Simulation summary

With HISS, we obtain for a Se vacancy near the interface of h-BN on monolayer WSe2 (1.6 Å into the monolayer WSe2 from interface 2, at a site bonded to 3 W) (remark: one site in one model; shallow levels aren't counted) a stable charge state with the Fermi level at the VBM of monolayer WSe2 of 0.00 e and a most stable charge state for EF at the CBM of single-layer WSe2 of -1 e.